Computed values

rhombohedral Ga2ZrSe2S2 (R3m, no. 160) by r²SCAN -> density ρ 4.33 g/cm³, energy above the convex hull of competing phases 2 meV/atom, crystal binding energy relative to isolated atoms 4.35 eV atom⁻¹